Simulation summary

With DFT-HSE06, we obtain for Co6GaAl5 in Cmmm, #65 (remark: doubtful: it includes the strain energy of another functional's geometry) an E_f of -0.40 eV per atom.

Calculations on In2Al5P6As in R3m, #160 with r2SCAN+rVV10 (remark: doubtful: it includes the strain energy of another functional's geometry) yield an E_f of -0.58 eV per atom.